formula & space group & functional & remark & result \\
\hline
Si$_{7}$AsH$_{7}$ & Pm & r²SCAN+rVV10 & or more & effective hole mass m$_{h}$* along the direction of largest mass 50 m₀ \\
Zr2Ni2InSb & P-4m2 & r²SCAN+rVV10 & - & effective hole mass m$_{h}$* along the direction of largest mass 0.33 m₀; density of states effective mass of holes m$_{dh}$ 0.23 m₀; separation ΔE between the top valence band and the next lower band at the hole band edge 1.00 eV; closest approach in energy of the top valence band to the next lower band around the VBM 0.90 eV; contrast between the preferred directions of electrons and holes 15.7; heavier-carrier mean m* 0.80 m₀ \\
TeSe5 & C2 & r²SCAN & - & effective hole mass m$_{h}$* along the direction of largest mass 0.42 m₀; separation ΔE between the top valence band and the next lower band at the hole band edge 0.41 eV; minimum interband spacing to the next-higher band over near-edge electron states 1.46 eV; closest approach in energy of the top valence band to the next lower band around the VBM 0.03 eV; larger of the average electron and hole effective masses in r2SCAN 0.30 m₀; r2SCAN contrast between electron and hole directions 1.2 \\
double perovskite Ba$_{2}$MgTeO$_{6}$ & - & r²SCAN+rVV10 & - & effective hole mass m$_{h}$* along the direction of largest mass 2.08 m₀; separation ΔE between the top valence band and the next lower band at the hole band edge 0.00 eV; minimum vertical separation between the two lowest conduction bands near the CBM 2.69 eV; closest approach in energy of the top valence band to the next lower band around the VBM 0.00 eV; energy separation between the CBM and the opposite-spin conduction band edge 0.00 eV; splitting between the spin-up and spin-down valence band maxima 0.00 eV \\